Simulation summary

HSE06 (partly with r2SCAN force constants) + T-matrix and Boltzmann transport run on 4H-SiC [P63mc], interstitial Al, 4H polytype, charge +1, no free-carrier scattering, 1e20 defects/cm³ (remark: the same calculation in r2SCAN missed its lab check on dopants that give free carriers; the defect's scattering is probably a little low; from a small supercell, whose images affect the defect strongly) finished: phonon thermal conductivity normal to the c-axis at room temperature = 220 W/(m·K), κ_ph(300 K) along c = 203 W/(m·K)
CCSD(T)//ωB97X-D3(BJ) run on the gas-phase dissociative ionization e⁻ + CrF5 → CrF4⁺ + F + 2 e⁻ (remark: not checked against measurements; some of this molecule's thresholds have a large triples correction) finished: thermodynamic energy threshold E_thr at 0 K = 13.21 eV
ωB97M-V/SMD//B3LYP-D4 run on first intermediate in the aqueous cleavage of the B-O bond of B(OH)2-OSi(OH)3 (a cluster model of borosilicate glass) by H3PO4, 4 further explicit waters, etchant at 1 mol/L, associative path; at this point: adduct finished: Wiberg bond index (WBI) for the B-O bond to the departing group = 0.81, central B atomic charge (IAO) = 0.87 e, charge of the departing O atom in the intrinsic atomic orbital basis = -0.90 e
LAK on r2SCAN geometries run on non-crystalline Ga2O3, Ga atom (bonded to 4 O; 3.60 Å from the defect) at an O vacancy (charge 0; the missing O was bonded to 3 Ga; nearest metals Ga at 1.4 Å, Ga at 1.6 Å, Ga at 2.3 Å, Ga at 3.1 Å and Ga at 3.6 Å) (remark: such values missed their lab check; a learned potential made the glass; the sign means little, as η is near 1) finished: ⁷¹Ga NMR quadrupolar coupling parameter C_Q = 17.4 MHz
HSE06 run on diamond cubic Si [Fd-3m], Au on Si's site next to Sn on Si's site, charge 0, spin 1/2, about Cs symmetry, nucleus: Si with 4 Si at 2.36 to 2.37 Å, 3.82 Å from the atom with the most spin, mean of 2 alike (remark: the isotropic part lacks core polarization) finished: isotropic ²⁹Si hyperfine parameter A_iso = -12.3 MHz, silicon-29 dipolar hyperfine coupling constant (A∥ − A_iso)/2 = -2.60 MHz
rev-vdW-DF2 run on isolated Ge adatom on single-layer WS2 (remark: not checked against measurements) finished: E_b of the adatom relative to the free atom (negative = bound) = -1.166 eV
ωB97M-V/SMD//B3LYP-D4 run on wet-etch reaction in which aqueous OH⁻ breaks the Si-Si bond of silicon modeled as a Si(SiH3)F2-SiH3 cluster, no added explicit water, 1 mol L⁻¹ etchant, associative reaction path (remark: this method missed its lab check; with so few waters the separated reactants lie too high, so the etchant seems too reactive) finished: reactant-complex free energy at 25 °C, referenced to the free reactants = 17.0 kJ/mol, Gibbs energy change from the separated reactants to the first intermediate (adduct) at 25 °C = -110.7 kJ/mol, Gibbs free energy ΔG at 25 °C of the second transition state, in which the Si–Si bond breaks, referenced to infinitely separated reactants = -76.5 kJ/mol, ΔG(separated reactants → Int2) at 25 °C, with the bond cleaved and a new substituent on the central atom = -88.6 kJ/mol, Gibbs free energy change from the separated reactants to the product complex at 25 °C = -187.6 kJ/mol
rev-vdW-DF2 run on sublimation 1/2 Al2(C17H32N3)2(OMe)2(Me)2(s) → AlC19H38N3O(g) (C17H32N3 has SMILES CCN(CC)C(=NC1CCCCC1)[N-]C1CCCCC1), molecular crystal, sp. gr. C2/c, Z(primitive) = 2 (remark: this method missed its lab check on differences between like compounds; this functional's sublimation energies depend on the pseudopotentials) finished: static sublimation energy without vibrational contributions = 182.1 kJ/mol, latent heat of sublimation at 298 K = 178.5 kJ/mol
r2SCAN run on ZrN [Fm-3m], in shear on (111) along [-1-12], other stresses relaxed (remark: past the first instability in r2SCAN) finished: smallest zirconium–nitrogen separation at maximum stress between atoms that were neighbours at zero strain = 2.23 angstrom, longest Zr-N distance at maximum stress among pairs that are neighbours in the undeformed lattice = 2.55 angstrom
LAK on r2SCAN geometries run on non-crystalline In–Ga–Zn oxide with [In]:[Ga]:[Zn] = 10:1:1, In atom (bonded to 5 O; 3.44 Å from the defect) at an O vacancy holding one H (charge +1; as H on metal; the missing O was bonded to 3 In and 1 Ga; nearest metals Ga at 1.8 Å, In at 2.2 Å, In at 2.5 Å, In at 2.8 Å and In at 3.6 Å) (remark: such values missed their lab check, which had only other elements; a learned potential made the glass; the structure isn't a minimum in HSE06) finished: quadrupole coupling constant C_Q of ¹¹⁵In = 167 MHz
r2SCAN with HSE06 band edges run on Al8SbAs7 [F-43m, no. 216], point defect Co_Al, ordered alloy, 16e site, 3 As + 1 Sb neighbours at a mean 2.49 Å (remark: a further charge may be stable; this method missed its lab check) finished: max. stable charge state q = 0.00 e, lowest stable charge state = -1 e
rev-vdW-DF2 run on reaction Cu(iPr-amd)* → Cu* + iPr-amd* on Al-terminated θ-CuAl2(001) precovered with 5.5 C2H5 per nm², 1.83 nm² cell, iPr-amd: N,N'-diisopropylacetamidinate (remark: this method missed its lab check on clean surfaces' barriers; the surface itself rearranges; the layer rearranges into a higher form than its reference, and a lower one may exist) finished: apparent activation energy relative to the gas-phase reactant = -1.07 eV, coverage-induced shift of the transition-state energy from its clean-surface value, both relative to the gas phase = 2.62 eV